At the HSE06 level, K at an interstitial site (K_i) in monoclinic O2Zr (space group P21/c) (remark: this charge state isn't settled) shows a K–O nearest-neighbour bond length for charge -1 of 2.24 angstrom.
At the HSE06 level, interstitial K in monoclinic HfO2 (space group P21/c) shows a K–O nearest-neighbour bond length for charge +1 of 2.22 angstrom and a K–O nearest-neighbour bond length for charge 0 of 2.24 angstrom.